Computed values

rev-vdW-DF2 predicts that the band of the O-H stretch of OH bonded to Hf and Si (one mode per cell) at the reacting site before the step Hf-O-H* + GaMe3 → Hf-O-GaMe2* + CH4 (earlier: HfCl4 binds at O-H and loses Cl as HCl, then H2O replaces the grafted group's Cl with OH, releasing HCl (three times)) on α-cristobalite SiO2(101) with 4.9 single silanols per nm² (1.6 nm² cell) (remark: such values missed their lab check in r2SCAN+rVV10) has a harmonic normal-mode frequency of 3574 cm⁻¹.

RPBE at r²SCAN's lattice gives a P antisite on the In site in indium phosphide (charge 0, C3v symmetry, local vibrational mode: the 3rd highest of 6, mostly of atoms other than the defect's P, in a phonon gap) (remark: its lab check passed, but had no case like this) a harmonic mode frequency ω (64-site supercell, Brillouin zone sampled at one point) of 274 cm⁻¹.

rev-vdW-DF2 predicts that the band of the in-plane vibration of H bonded to three Mo (the lower in wavenumber of 2 such; one mode per cell) at the reacting site after the step N2H4 → NHNH2* + H* (N2H4 dissociates at a bond to H) on Mo(110)-(2×1)-O with O in threefold hollows at half-monolayer coverage (1.1 nm² cell) (remark: such values missed their lab check in r2SCAN+rVV10; the product may have lower forms) has a harmonic normal-mode frequency of 474 cm⁻¹.

HSE06 at r²SCAN's lattice predicts that the complex formed by the H interstitial and a Nb-on-Hf substitution in baddeleyite-type hafnia (charge -1, C1 symmetry, local vibrational mode: the highest of 3, mainly a stretch of Nb-H) has a mode frequency (harmonic) of 1786 cm⁻¹.

rev-vdW-DF2 predicts that the band of the Ge-H stretch of GeH bonded to three Si (one mode per cell) at the reacting site before the step O-H* + HfCl4 → O-HfCl3* + HCl on Si$_{0.5}$Ge$_{0.5}$(100), with OH on each dimer's Si and H on its Ge, on alternate sides of the row (1.2 nm² cell) (remark: one random arrangement of the alloy) has a harmonic normal-mode frequency of 1956 cm⁻¹.

PBEsol at r²SCAN's lattice predicts that the complex formed by a P-on-N substitution and a Li-on-Ga substitution in gallium nitride (charge -2, C3v symmetry, local vibrational mode: the 2nd highest of 7, mostly of atoms other than the defect's Li, 2-fold degenerate) (remark: may lie within the host's longitudinal optical band) has a mode frequency (harmonic) of 737 cm⁻¹.

PBEsol at r²SCAN's lattice predicts that a native O interstitial in cubic yttria (Ia$\bar{3}$) (charge +2, C1 symmetry, local vibrational mode: the highest of 2) (remark: its lab check passed, but had no case like this) has a mode frequency (harmonic) of 853 cm⁻¹.

r²SCAN+rVV10 gives the band of the bend of OH bonded to two Al (the 2nd highest in wavenumber of 3 such; one mode per cell) at the reacting site after the step O-H* + (O)2HfCl2* → (O)3HfCl* + HCl (earlier: HfCl4 binds at O-H and loses Cl as HCl, then the grafted group loses Cl as HCl to another O-H) on hydroxylated α-Al$_{2}$O$_{3}$(0001) slab bearing 15.3 bridging OH per square nanometer of surface (1.4 nm² cell) (remark: such values missed their lab check in r2SCAN+rVV10; the product may have lower forms) a harmonic normal-mode frequency of 852 cm⁻¹.

PBEsol gives the band of the Si-O stretch of O bonded to Hf and Si (mixed with the bend of OH bonded to Si; one mode per cell) at the reacting site after the step O-H* + HfCl4 → O-HfCl3* + HCl on (111) face of silicon with one OH grafted onto each outermost silicon atom (1.2 nm² cell) (remark: an idealized termination; the product may have lower forms) a harmonic normal-mode frequency of 913 cm⁻¹.

HSE06 at r²SCAN's lattice predicts that a Na-on-In substitution in c-indium(III) oxide (charge -2, S6 symmetry, local vibrational mode: the only one, 2-fold degenerate, in a phonon gap) (remark: its lab check passed, but had no case like this; may lie within the host's longitudinal optical band) has a mode frequency (harmonic) of 263 cm⁻¹.

r2SCAN predicts that the complex formed by the N interstitial and a S-on-C substitution in 4H-silicon carbide (4H polytype, charge +1, C1 symmetry, further mode above the host's phonon bands: the only one, largest on a C with 4 Si as neighbours) has a mode frequency (harmonic) of 998 cm⁻¹.

r2SCAN predicts that Be on Al's site next to a vacancy of As in zinc-blende AlAs (F-43m) (charge -1, Cs symmetry, local vibrational mode: the 3rd highest of 3, in a phonon gap) (remark: its lab check passed, but had no case like this) has a mode frequency (harmonic) of 291 cm⁻¹ and a harmonic mode frequency ω (64-site supercell, Brillouin zone sampled at one point) of 284 cm⁻¹.

r²SCAN+rVV10 gives the band of the antisymmetric Hf-N stretch of N bonded to two C and Hf (mixed with the rock of CH3 bonded to N; symmetric N-C stretch of CH3 bonded to N; 2 modes per cell) at the reacting site after the step Ge-H* + Hf(NMe2)4 → Ge-Hf(NMe2)3* + HNMe2 on Ge(100)-(2×1) with the dangling bond of each dimer atom saturated by H (1.3 nm² cell) (remark: the product may have lower forms) an intensity-weighted mean harmonic frequency of 547 cm⁻¹ and a harmonic frequency with H replaced by D of 486 cm⁻¹.

PBEsol predicts that the band of the symmetric N-H stretch of NH2 bonded to Si (one mode per cell) at the reacting site before the step N-H* + N-Hf(NH2)3* → (N)2Hf(NH2)2* + NH3 (earlier: HfCl4 binds at N-H and loses Cl as HCl, then NH3 replaces the grafted group's Cl with NH2, releasing HCl (three times)) on β-Si$_{3}$N$_{4}$(0001) with NH$_{2}$ and NH coverages of 6.0 and 6.0 nm⁻² (1.5 nm² cell) (remark: such values missed their lab check in r2SCAN+rVV10) has a harmonic normal-mode frequency of 3379 cm⁻¹.

r²SCAN+rVV10 predicts that the band of the C-C stretch of CH2 bonded to C and two Ru (mixed with the scissor of CH2 bonded to C and two Ru; one mode per cell) at the reacting site after the step Et* → CH2=CH2* + H* (earlier: Et is adsorbed alone) on clean Ru(0001) surface (1.0 nm² cell) (remark: such values missed their lab check in r2SCAN+rVV10; the product may have lower forms) has a harmonic normal-mode frequency of 1087 cm⁻¹.

PBEsol predicts that the band of the bend of OH bonded to two Ga (one mode per cell) at the reacting site after the step O-GaMe2* + H2O → O-GaMe(OH)* + CH4 (earlier: GaMe3 binds at O-H and loses Me as CH4) on amorphous InGaZnO4 with 6.9 OH per nm² (1.2 nm² cell) (remark: such values missed their lab check in r2SCAN+rVV10; one small patch, and a learned potential made the glass; the product may have lower forms) has a harmonic normal-mode frequency of 892 cm⁻¹.

PBEsol predicts that the band of the Hf-Cl stretch of Cl bonded to Hf and La (one mode per cell) at the reacting site after the step HfCl4 → HfCl3* + Cl* on bare hexagonal La$_{2}$O$_{3}$(0001) (1.2 nm² cell) (remark: such values missed their lab check in r2SCAN+rVV10; other bonds also changed, which the equation doesn't show; the product may have lower forms) has a harmonic normal-mode frequency of 301 cm⁻¹.

rev-vdW-DF2 gives the band of the symmetric Ni-Mo stretch of Mo bonded to Cl, three Ni and two O (mixed with the motion of the slab's own bonds; one mode per cell) at the reacting site after the step MoO2Cl2 → MoO2Cl* + Cl* on clean Ni(111) surface (0.8 nm² cell) (remark: such values missed their lab check in r2SCAN+rVV10; the product may have lower forms) a harmonic normal-mode frequency of 297 cm⁻¹.